formula & symmetry & method & ΔE$_{f}$ [eV per atom] \\
\hline
orthorhombic Hf$_{3}$Zr$_{4}$Sc$_{5}$Co$_{2}$Bi$_{4}$ & Amm2, #38 & r2SCAN+rVV10 & -0.39 \\
rhombohedral Sc$_{3}$VO$_{6}$ & R3, #146 & PBEsol & -3.27 \\